Computed values

dielectric-dependent r²SCAN hybrid on r²SCAN geometries predicts that C-site Si at the C-core Frank partial dislocation of vacancy character in hexagonal SiC (carborundum) [P63mc, no. 186] (4H polytype, b = 1/4[0001], line direction ⟨11-20⟩, fault plane (0001), lowest-energy core found, one defect every 12.3 Å along the line) (remark: the same calculation in r2SCAN missed its lab check in Si) has a defect–dislocation interaction energy at defect charge q = 0, with attraction counted as positive of 4.41 eV.
r²SCAN gives Co interstitial at the perfect 60° dislocation in cubic Si (elemental silicon) [Fd-3m, no. 227] (Burgers vector 1/2⟨110⟩, line along ⟨110⟩, glide plane (111), core structure: glide set, with a 5/7 ring and its core atoms paired along the line, one defect per 15.4 Å of line) (remark: this method missed its lab check; the clean dislocation would itself be charged) a defect–dislocation interaction energy at defect charge q = +1, with attraction counted as positive of 0.31 eV.